PET-OMat-S (machine-learned potential) run on cubic Pt7Cu (Fm-3m), Ni dopant on a Pt site (NiPt) (next to 12 Pt), sublattice concentration 1/28 finished: substitution energy = -0.19 eV
DFT (PBEsol) run on Sr5Se4Te (I4/m), S substituting for Se, 1 in 16 finished: substitution energy = -0.16 eV
DFT (PBEsol) run on orthorhombic Pd2Au5Zn (Pbam), Pt dopant on an Au site (PtAu) (site 3 of 3), sublattice concentration 1/20 finished: substitution energy = 0.19 eV
DFT-LDA run on tetragonal Zr2TiNi4Sb4 (I-42m), P dopant on a Sb site (PSb) (site 1 of 2), sublattice concentration 1/12 (remark: doubtful: it includes the strain energy of another functional's geometry) finished: substitution energy = -0.10 eV
r2SCAN meta-GGA run on Ga2PAs (Pm), Sn substituting for P (site 1 of 4), 1 in 8 finished: substitution energy = 2.08 eV
HSE06 hybrid DFT run on wurtzite cadmium telluride (P6_3mc), Ga dopant on a Cd site (GaCd), sublattice concentration 1/18 (remark: doubtful) finished: substitution energy = 1.31 eV
DFT (PBEsol) run on ZnGeAs2 (P-4m2), Al substituting for Ge, 1 in 8 finished: substitution energy = -0.49 eV
HSE06 hybrid DFT run on hexagonal Au5Cu (P-62m), Zn dopant on an Au site (ZnAu) (next to 9 Au and 3 Cu), sublattice concentration 1/30 (remark: doubtful) finished: substitution energy = -0.67 eV